DFT results

- hydroxylated α-Al2O3(0001) (15.3 bridging OH/nm²), surface Al atom (bonded to 5 O; 1.3 Å below the adsorbate-free surface's top heavy atom) beside intact adsorbed SnBr4, coverage 0.73 per nm²: r2SCAN ΔSCF on r2SCAN+rVV10 geometries (remark: its lab check passed, but had no case like this; its calibration, in a metal, may not carry over; a bond of the surface opens) Al 2p3/2 XPS peak position on a binding-energy scale zeroed at the adsorbate-free surface's vacuum level and calibrated with one measured line 78.01 eV